Compound; System; Functional; Remark; Result
gaseous Mo(EtCp)(CO); name: carbonyl(ethylcyclopentadienyl)molybdenum; PBE0-D3(BJ)//ωB97X-D3(BJ); "not checked against measurements; a ground state's spin is unsure"; "adiabatic electron affinity Eea 0.76 eV; anion vertical detachment energy 0.85 eV"
gaseous ZrClI; name: chloroiodozirconium; PBE0-D3(BJ)//ωB97X-D3(BJ); "not checked against measurements; a ground state's spin is unsure"; adiabatic electron affinity Eea 1.35 eV
gaseous Si(iBu)Cl2; name: dichloro(isobutyl)silicon; ωB97M-V//ωB97X-D3(BJ); -; adiabatic electron affinity Eea 2.32 eV
gaseous SCl2; name: sulfur dichloride; r2SCAN-D4//ωB97X-D3(BJ); this method's mean absolute error is over its lab check's limit; adiabatic electron affinity Eea 2.27 eV
gaseous VCl2(SMe); name: dichloro(methanethiolato)vanadium; ωB97M-V//ωB97X-D3(BJ); not checked against measurements; adiabatic electron affinity Eea 2.65 eV
gaseous VO2; name: vanadium dioxide; r2SCAN-D4//ωB97X-D3(BJ); not checked against measurements; adiabatic electron affinity Eea 1.99 eV
gaseous HfI; name: hafnium monoiodide; r2SCAN-D4//ωB97X-D3(BJ); not checked against measurements; adiabatic electron affinity Eea 1.01 eV
gaseous ZrCl2Br; name: bromodichlorozirconium; ωB97M-V//ωB97X-D3(BJ); "not checked against measurements; a ground state's spin is unsure; spin-contaminated"; "adiabatic electron affinity Eea 1.46 eV; anion vertical detachment energy 1.54 eV"
gaseous LaClI; name: chloroiodolanthanum; ωB97M-V//ωB97X-D3(BJ); not checked against measurements; adiabatic electron affinity Eea 1.41 eV
gaseous HfCpBr2; name: dibromo(cyclopentadienyl)hafnium; PBE0-D3(BJ)//ωB97X-D3(BJ); "not checked against measurements; a ground state's spin is unsure"; "adiabatic electron affinity Eea 0.77 eV; anion vertical detachment energy 0.92 eV"
gaseous NiF; name: nickel monofluoride; ωB97M-V//ωB97X-D3(BJ); "not checked against measurements; a ground state's spin is unsure; an electronic state is unsure"; adiabatic electron affinity Eea 1.43 eV
gaseous CH2NMe2; name: dimethylaminomethyl radical; ωB97M-V//ωB97X-D3(BJ); the ion is at best metastable; adiabatic electron affinity Eea -0.33 eV